Simulation summary

| formula | system | theory | remark | ⁶⁷Zn quadrupolar coupling constant C_Q [MHz] | asymmetry η_Q of the quadrupole coupling tensor |
|---|---|---|---|---|---|
| amorphous oxide of Ga and Zn in the atomic ratio 1:2 | Zn atom (neighbours O at 1.97, 2.02 and 2.03 Å; H at 1.62 Å; nearest metal Zn at 2.72 Å; 1.62 Å from the defect) at an O vacancy with one H 2.8 Å away (charge -1; as H on metal; the missing O was bonded to 3 Ga; the metals nearest to the vacant site are Ga at 1.5 Å, Ga at 1.6 Å, Ga at 2.5 Å, Zn at 3.3 Å and Zn at 3.7 Å) | LAK on r²SCAN geometries | such values missed their lab check; a learned potential made the glass; metals trap two of the electrons, and in HSE06 such forms are almost never as stable as charge +1 | 29.7 | 0.60 |
| amorphous Ga-Zn oxide (Ga:Zn = 1:5) | Zn atom (bonded to 4 O at 1.94 to 2.08 Å), defect-free, quenched sample 4 | r2SCAN | such values missed their lab check; a learned potential made the glass | 22.3 | 0.33 |